{"formula": "tetragonal (P42/nmc) HfO2 with Sn on 6.25% of the cation sites", "case": "clamped to the polar phase's (111) plane at -2% biaxial strain, in its own lowest orientation, one quasi-random Hf30Sn2O64 cell", "xc": "PBEsol", "remark": "not checked against measurements; the tetragonal cell is distorted, and is tetragonal only on average", "pseudocubic short-axis length [angstrom]": 5.100, "intermediate pseudocubic lattice parameter [angstrom]": 5.103, "length of the longest pseudocubic cell edge [angstrom]": 5.262}
{"formula": "La,Si-codoped t-ZrO2 (P42/nmc) with 12.5% La and 6.25% Si on the cation sublattice and 3.12% of O sites vacant for charge compensation", "case": "stress-free, one quasi-random Zr26La4Si2O62 cell", "xc": "HSE06", "remark": "not checked against measurements; the tetragonal cell is distorted, and is tetragonal only on average", "pseudocubic short-axis length [angstrom]": 5.150, "intermediate pseudocubic lattice parameter [angstrom]": 5.197, "length of the longest pseudocubic cell edge [angstrom]": 5.206}
{"formula": "ZrO2 + 6.25 at.% Y + 6.25 at.% Ta (cation basis), orthorhombic Pbca, antipolar", "case": "clamped to the polar phase's (001) plane at 0% biaxial strain, in its own lowest orientation, one quasi-random Zr28Y2Ta2O64 cell", "xc": "r2SCAN", "remark": "not checked against measurements", "pseudocubic short-axis length [angstrom]": 5.054, "intermediate pseudocubic lattice parameter [angstrom]": 5.080, "length of the longest pseudocubic cell edge [angstrom]": 5.290}
{"formula": "non-polar orthorhombic (Pbcn) HfO2", "case": "clamped to the polar phase's (111) plane at +2% biaxial strain, in its own lowest orientation", "xc": "PBEsol", "remark": "not checked against measurements", "pseudocubic short-axis length [angstrom]": 4.996, "intermediate pseudocubic lattice parameter [angstrom]": 5.176, "length of the longest pseudocubic cell edge [angstrom]": 5.540}
{"formula": "polar orthorhombic (Pca21) Hf0.5Zr0.5O2 with Ce on 6.25% of the cation sites", "case": "clamped to the polar phase's (001) plane at +1% biaxial strain, in its own lowest orientation, one quasi-random Hf15Zr15Ce2O64 cell", "xc": "r2SCAN", "remark": "not checked against measurements", "pseudocubic short-axis length [angstrom]": 5.053, "intermediate pseudocubic lattice parameter [angstrom]": 5.129, "length of the longest pseudocubic cell edge [angstrom]": 5.339}
{"formula": "antipolar Pbca-HfO2 with 12.5% of the host cations replaced by yttrium and 3.12% of the oxygen sites left vacant to compensate", "case": "stress-free, one quasi-random Hf28Y4O62 cell", "xc": "r²SCAN+rVV10", "pseudocubic short-axis length [angstrom]": 5.041, "intermediate pseudocubic lattice parameter [angstrom]": 5.109, "length of the longest pseudocubic cell edge [angstrom]": 5.242}
{"formula": "P21/c monoclinic phase of Hf0.5Zr0.5O2 with La dopants on 12.5% of cation sites and W co-dopants on 6.25%", "case": "stress-free, one quasi-random Hf13Zr13La4W2O64 cell", "xc": "PBEsol", "remark": "not checked against measurements; the monoclinic phase is strongly distorted", "pseudocubic short-axis length [angstrom]": 5.162, "intermediate pseudocubic lattice parameter [angstrom]": 5.205, "length of the longest pseudocubic cell edge [angstrom]": 5.443}
{"formula": "monoclinic (P21/c) Hf0.5Zr0.5O2 with Al on 3.12% and Y on 3.12% of cation sites and compensating vacancies on 1.56% of O sites", "case": "stress-free, one quasi-random Hf15Zr15AlYO63 cell", "xc": "HSE06", "remark": "not checked against measurements", "pseudocubic short-axis length [angstrom]": 5.148, "intermediate pseudocubic lattice parameter [angstrom]": 5.183, "length of the longest pseudocubic cell edge [angstrom]": 5.298}
{"formula": "monoclinic (P21/c) HfO2 where Al occupies 3.12% of the cation sites and F occupies 1.56% of the anion sites", "case": "stress-free, one quasi-random Hf31AlO63F cell", "xc": "r²SCAN+rVV10", "remark": "not checked against measurements", "pseudocubic short-axis length [angstrom]": 5.088, "intermediate pseudocubic lattice parameter [angstrom]": 5.161, "length of the longest pseudocubic cell edge [angstrom]": 5.276}
{"formula": "P42/nmc tetragonal ZrO2, Sr on 3.12% of cation sites, compensating O vacancies on 1.56% of O sites", "case": "clamped to the polar phase's (111) plane at -2% biaxial strain, in its own lowest orientation, one quasi-random Zr31SrO63 cell", "xc": "PBEsol", "remark": "not checked against measurements; the tetragonal cell has distorted in this method", "pseudocubic short-axis length [angstrom]": 5.086, "intermediate pseudocubic lattice parameter [angstrom]": 5.092, "length of the longest pseudocubic cell edge [angstrom]": 5.203}
{"formula": "Pbcn-phase HfO2 with Gd and Nb substituting 6.25% and 6.25% of the cations, respectively", "case": "stress-free, one quasi-random Hf28Gd2Nb2O64 cell", "xc": "r²SCAN+rVV10", "remark": "not checked against measurements", "pseudocubic short-axis length [angstrom]": 4.936, "intermediate pseudocubic lattice parameter [angstrom]": 5.204, "length of the longest pseudocubic cell edge [angstrom]": 5.704}
{"formula": "Si-substituted ZrO2 (monoclinic, P21/c) with a Si cation fraction of 6.25%", "case": "clamped to the polar phase's (001) plane at +1% biaxial strain, in its own lowest orientation, one quasi-random Zr30Si2O64 cell", "xc": "r²SCAN+rVV10", "remark": "not checked against measurements", "pseudocubic short-axis length [angstrom]": 5.099, "intermediate pseudocubic lattice parameter [angstrom]": 5.192, "length of the longest pseudocubic cell edge [angstrom]": 5.359}